Within DFT-PBEsol, GaSb is found to have a Vickers hardness (empirical model) of 4.730 GPa, a longitudinal wave speed c<sub>L</sub> in a polycrystal of 4.093 km/s, a shear sound speed (polycrystalline) of 2.371 km/s and a Θ<sub>D</sub> (elastic) of 256.4 K. In experiments on it, the Knoop hardness is 450 kgf/mm², or 4.41 GPa (300 K), the longitudinal speed of sound is 4.3 km/s, the transverse speed of sound is 2.52 km/s and the Debye temperature is 266 K (zincblende, 300 K).